Simulation summary

(110)-oriented AlN surface (F4̄3m), film 9.3 angstroms in thickness; PBE; E_surf: 2.22 J/m²
TaNbC2 (P-6m2), (11-20) surface, 9.1 Å film; r2SCAN (remark: doubtful: it includes the strain energy of another functional's geometry); E_surf: 2.59 J/m²
(0001)-oriented C40 TaSi₂ surface (P6₄22), film 10.9 angstroms in thickness; LDA (remark: doubtful: it includes the strain energy of another functional's geometry); E_surf: 2.82 J/m²
(100)-oriented NiZnAl₄ surface (I422), film 12.1 angstroms in thickness; r2SCAN (remark: doubtful: it includes the strain energy of another functional's geometry); E_surf: 1.22 J/m²
(110)-oriented rutile GeO₂ surface, film 9.4 angstroms in thickness; PBEsol; E_surf: 1.16 J/m²
(110)-oriented Cs₂MoTlF₆ surface (Fm3̄m), film 13.5 angstroms in thickness; r2SCAN+D3(BJ) (remark: doubtful: it includes the strain energy of another functional's geometry); E_surf: 0.30 J/m²
(010)-oriented Be₂CdZnTe₃Se surface (Cm), film 8.2 angstroms in thickness; PBEsol; E_surf: 0.37 J/m²
(112̄0)-oriented CrMoCN surface (P3m1), film 7.0 angstroms in thickness; PBE (remark: doubtful); E_surf: 2.40 J/m²
(010)-oriented GeSi₄C surface (Cm), film 5.4 angstroms in thickness; LDA (remark: doubtful: it includes the strain energy of another functional's geometry); E_surf: 1.62 J/m²
CoNiSi2 (Pmn21), (100) surface, 7.9 Å film; MACE-MPA-0 (machine-learned potential); E_surf: 2.05 J/m²
IrPtGeSi (P21/m), (010) surface, 5.4 Å film; LDA (remark: doubtful: it includes the strain energy of another functional's geometry); E_surf: 2.17 J/m²
lautite (CuAsS) (Pnma), (100) surface plane, film 16.9 angstroms in thickness; BLYP (remark: doubtful: it includes the strain energy of another functional's geometry); E_surf: 0.22 J/m²
(112̄0)-oriented Mg₂CdZnS₄ surface (R3̄m), film 3.7 angstroms in thickness; SevenNet-0 (machine-learned potential); E_surf: 0.20 J/m²
(112̄0)-oriented TiAl surface (P6̄m2), film 8.5 angstroms in thickness; PET-OMAD-S (machine-learned potential); E_surf: 1.66 J/m²
LiGa3 (Pm-3m), (111) surface, 4.6 Å film; vdW-DF-cx (remark: doubtful: it includes the strain energy of another functional's geometry); E_surf: 0.67 J/m²
(010)-oriented Ge₂SiC₃ surface (Cm), film 9.6 angstroms in thickness; PBE; E_surf: 1.07 J/m²